DFT (PBE) run on ScYSi2O7 (#5), +1% equibiaxial strain in (010) finished: atomic volume = 12.6 Å³/atom
r2SCAN meta-GGA run on RhCuAl4 (P4/mmm), at 10 GPa finished: volume change = -7.308 %
r2SCAN meta-GGA run on Ga3PAs2 (#44) finished: CBM effective mass = 0.08 m0
DFT-LDA run on TaAlMg2O6 (#123) finished: E_f = -2.83 eV atom⁻¹
revPBE run on VNbN2 (#174), under biaxial strain of +3% in the (0001) plane, other dimensions fixed finished: density of states within about 0.4 eV of the Fermi energy = 0.207 states/eV per atom
DFT (PBE) run on VTaS5 (#6), pressure: 0.5 GPa finished: a-axis length = 4.613 angstrom, b = 4.404 angstrom, cell parameter along the c axis = 7.504 angstrom, calculated density = 4.278 g/cm3, nearest-neighbor distance averaged over all atoms = 2.315 angstrom, shortest bond length from S to its first coordination sphere = 2.215 angstrom
PET-MAD-S 1.6+D3(BJ) (machine-learned potential) run on GaAl3As3Sb (R3m) (remark: without LO-TO splitting) finished: highest-frequency Γ mode without LO–TO splitting = 382 cm⁻¹
AM05 run on face-centered cubic Ta finished: DOS at EF = 1.173 states/eV per atom, mean Fermi velocity ⟨vF⟩ = 5.879 10⁵ m/s